Zn16PdZr2 [R3m] by r2SCAN meta-GGA => ⟨q_Bader⟩(Zr) 1.48 e, ⟨q_Bader⟩(Pd) -0.77 e, ⟨q_Bader⟩(Zn) -0.14 e
In5Cu2Y [Immm] by r2SCAN meta-GGA => ⟨q_Bader⟩(Y) 1.65 e, ⟨q_Bader⟩(Cu) -0.59 e, ⟨q_Bader⟩(In) -0.10 e
YRuAl [Pnma] by r2SCAN meta-GGA => ⟨q_Bader⟩(Y) 1.57 e, ⟨q_Bader⟩(Ru) -2.79 e, ⟨q_Bader⟩(Al) 1.21 e
AuAgBr3 [P-1] by r2SCAN+rVV10 => ⟨q_Bader⟩(Ag) 0.54 e, ⟨q_Bader⟩(Au) 0.44 e, ⟨q_Bader⟩(Br) -0.33 e
NaLiPuS3 [P21/m] by r2SCAN meta-GGA => ⟨q_Bader⟩(Na) 0.86 e, ⟨q_Bader⟩(Li) 0.91 e, ⟨q_Bader⟩(Pu) 1.95 e, ⟨q_Bader⟩(S) -1.24 e
Ga5Au5Ba2 [Amm2] by r2SCAN meta-GGA => ⟨q_Bader⟩(Ba) 1.34 e, ⟨q_Bader⟩(Au) -0.89 e, ⟨q_Bader⟩(Ga) 0.35 e
Pt8MgY3 [R3m] by r2SCAN meta-GGA => ⟨q_Bader⟩(Y) 1.79 e, ⟨q_Bader⟩(Mg) 1.56 e, ⟨q_Bader⟩(Pt) -0.86 e
IrCr2Te6 [C2/m] by r2SCAN+rVV10 => ⟨q_Bader⟩(Cr) 0.91 e, ⟨q_Bader⟩(Ir) -0.37 e, ⟨q_Bader⟩(Te) -0.24 e